Simulation summary

PBEsol predicts that the yttrium scandium silicide Y₂Sc₂Si₃ [P6̄m2] (remark: doubtful) has a density of states within about 0.2 eV of the Fermi level of 0.461 states/eV per atom.
r²SCAN predicts that a neutral Ta-on-Ag antisite in Ta2AgCu3 [P3m1] (24-atom cell) has a mean outward shift of the defect site's first shell of neighbours of -0.009 Å and a largest shift of a host atom of 0.110 Å.
LDA predicts that a (010)-oriented GeSi₂N₄ surface [P2₁/m] (4.4 Å thin film) has a mean distance to the nearest neighbour of 1.687 Å, a distance between the film's outermost nuclei of 3.624 Å and a shortest distance between two atoms of 1.604 Å.
PET-OMAD-S (machine-learned potential) predicts that a neutral ruthenium interstitial in Ru (supercell size: 36 atoms, reference: pure elements) has a formation energy of 11.30 eV.